DFT results

* CdZnTe2 (space group P3m1): PBEsol mean atomic volume 31 Å³/atom